Simulation summary

1. cubic perovskite CsCdF₃ [Pm-3m]: LDA (remark: doubtful) harmonic average of the effective mass of holes over crystal directions 1.029 m_e
2. CaZnSe2 [P3m1]: PBEsol harmonic average of the effective mass of holes over crystal directions 0.638 m_e, C11 55.03 GPa, C12 32.35 GPa, C13 34.71 GPa, C33 82.92 GPa
3. cubic Li₃Sb: LDA harmonic average of the effective mass of holes over crystal directions 0.274 m_e, shear modulus (VRH average) 29.70 GPa, Hill-averaged Young's modulus 70.20 GPa, C11 52.88 GPa, C12 28.71 GPa
4. rhombohedral potassium yttrium selenide (KYSe₂) [R-3m]: LDA harmonic average of the effective mass of holes over crystal directions 0.394 m_e
5. wurtzite CdSe, at 1 GPa: LDA harmonic average of the effective mass of holes over crystal directions 0.146 m_e [experiment: CdSe (P63mc) at ambient pressure: hole mass = 0.6 m_e]
6. 3C-SiC [F-43m], +0.5% biaxial strain in the (001) plane: GFN1-xTB (tight binding) harmonic average of the effective mass of holes over crystal directions 0.724 m_e, strain energy Es 0.615 meV per atom, mean biaxial stress (tension positive) 1.741 GPa [experiment: unstrained SiC (3C, F-43m): hole mass = 0.45 m_e]
7. cubic ZnSe, +0.75% biaxial strain in the (001) plane: AM05 harmonic average of the effective mass of holes over crystal directions 0.232 m_e, strain energy Es 0.570 meV per atom, mean biaxial stress (tension positive) 0.508 GPa [experiment: unstrained ZnSe (F-43m): hole mass = 0.6 m_e (density-of-states)]
8. tetragonal BInN₂ [I-42d]: PBEsol (remark: doubtful) harmonic average of the effective mass of holes over crystal directions 0.877 m_e
9. cubic rubidium silver bismuth chloride (Rb₂AgBiCl₆) [Fm-3m]: r2SCAN harmonic average of the effective mass of holes over crystal directions 0.420 m_e
10. rhombohedral BAlN₂ [R3m]: LDA (remark: doubtful) harmonic average of the effective mass of holes over crystal directions 0.706 m_e
11. trigonal SrAlGeH [P3m1]: GLLB-SC harmonic average of the effective mass of holes over crystal directions 1.473 m_e
12. tetragonal AlB₂N₂P [I-4m2]: rSCAN harmonic average of the effective mass of holes over crystal directions 0.392 m_e